Simulation summary

Formula	Space group	System	Method	Remark	Result
Zr₅ZnSn₃	P6₃/mcm	-	PBEsol, Reuss's bound at 300 K	-	PBEsol Reuss bulk modulus K_R at 300 K 114.6 GPa
CaZnSi2	Cmcm	-	PBEsol	-	ω_ln 11.6 meV; clean-limit London penetration depth 57 nm; clean-limit coherence length 352 nm; spread of SC gap Δ(k) over the FS 105 %; λ⟨ω²⟩ 247 meV²
RbInBr₂	Amm2	-	r2SCAN+rVV10	-	indirect-exciton binding energy E_b with phonon screening included 0.0588 eV; E_B of the lowest-lying exciton with ionic screening included 0.0588 eV; lowest-exciton radius r_exc including lattice polarization 12.5 Å; ħω_ph at 90% of cumulative ionic screening 19 meV; relative decrease in lowest-exciton binding energy from ionic screening 60 %; ratio of direct exciton binding energy to highest polar phonon energy 4.30
CsB(OH)4·2H2O	P-421c	-	r²SCAN	-	magnetic moment 0.0 Bohr magnetons per atom
PbCl2-type BaCl₂	-	-	r2SCAN+rVV10	-	frequency of the lowest-lying optical mode 39 cm⁻¹; frequency of the highest phonon mode 240 cm⁻¹
Hf2PTe	P63/mmc	-	r²SCAN	-	density ρ 10.25 g/cc; energy relative to competing phases 18 meV/atom; atomisation energy per atom 5.74 eV atom⁻¹; total density of states (TDOS) at E_F 0.34 per eV per atom
NaBiSe2	R-3m	-	r²SCAN	-	volume per atom 27 A^3/atom
Al₂WO₆	P3̄1m	-	r2SCAN+rVV10 with independent particles and G0W0's gap, where absorption reaches 1 per μm	by direct transitions alone, 0.45 eV above the indirect gap	E(α = 1 μm⁻¹) 4.60 eV
ZrSb₂	P4/nmm	-	r2SCAN+rVV10	-	width of the energy window where the principal components of Re ε differ in sign 0.00 eV; chroma C* 3; L* 80; color coordinate a* 0.00; CIELAB yellow-blue coordinate b* 3; plasma energy (minimum over polarisation directions) 2.15 eV
Ba₃Sr₂Ge₃	I4cm	-	r²SCAN	-	formation energy -0.6 eV atom⁻¹
skutterudite-type NiP₃	-	-	r²SCAN	-	mean linear thermal expansion coefficient at 300 K within the full quasi-harmonic approximation (r2SCAN) 8.5 10⁻⁶/K; percentage of the positive CTE contribution offset by negative-Grüneisen modes at 300 K (r2SCAN) 0.0 %
Li₂PdAg	I4/mmm	-	PBE	-	magnetic moment 0.0 Bohr magnetons per atom
Ti3B2N2	R-3m	-	r²SCAN	-	ω_max(Γ) without LO-TO splitting 935 cm⁻¹; frequency of the lowest-lying optical mode 173 cm⁻¹; root mean square phonon frequency ω_rms 485 cm⁻¹
As₂Te₂S	R3̄m	temperature: 600, doping: 20	a constant relaxation time in r2SCAN	-	n-type Seebeck coefficient S (CRTA, n = 10²⁰ cm⁻³, T = 600 K) -240 μV K⁻¹; S (p-type, 10²⁰ cm⁻³, 600 K, constant τ) 248 μV K⁻¹
SrCd₂Sn₂	P4/nmm	element: Sr	a learned potential, harmonic, on a structure that the potential relaxed and DFT didn't	-	wavenumber of the lowest-lying q = 0 optical phonon computed with an ML potential (negative for an unstable mode) -20 cm⁻¹; ML-potential frequency of the top Gamma-point phonon excluding the LO shift 186 cm⁻¹; minimum phonon frequency over cell-doubling q-points with a machine-learned interatomic potential (negative values denote imaginary frequencies) -20 cm⁻¹; most negative phonon frequency (MLIP, 0 if no imaginary modes) -20 cm⁻¹; maximum phonon frequency (machine-learning potential) 190 cm⁻¹
α-SnO	P4/nmm	-	r2SCAN with independent particles and HSE06's gap, where absorption reaches 1 per μm	by direct transitions alone, 2.11 eV above the indirect gap	E(α = 1 μm⁻¹) 2.72 eV
LiMgBN2	I-4m2	-	HSE06	-	theoretical E_gap 3.8 eV
NaTl2ScF6	Fm-3m	-	r2SCAN with spin-orbit coupling	-	r²SCAN spin-splitting energy ΔE at the VBM 0.000 meV; α_R (VBM, r2SCAN) 0.00 eV Å; r2SCAN spin splitting at the conduction band minimum 0.000 meV; α_R (CBM, r2SCAN) 0.00 eV Å; valence-band-edge valley splitting calculated with r²SCAN 0.000 meV
Ca₃PbSn₂	Cmcm	-	r²SCAN	-	ratio of the second-largest to the largest principal plasma energy 0.95
TiPO₃N	Ama2	-	r2SCAN+D4	-	magnetic moment 0.0 Bohr magnetons per atom
Ag₃PSe₄	Pmn2₁	-	r²SCAN	-	magnetic moment 0.0 Bohr magnetons per atom
CdGa2Ge2Te2Cl2	P-3m1	-	r2SCAN+D4	-	density ρ 4.92 g/cc; energy relative to competing phases 10 meV/atom
CuCd	Fd-3m	-	r²SCAN	-	formation energy 0.1 eV atom⁻¹
SrCaHg	Pnma	-	HSE06	-	density ρ 5.03 g/cc; energy relative to competing phases -14 meV/atom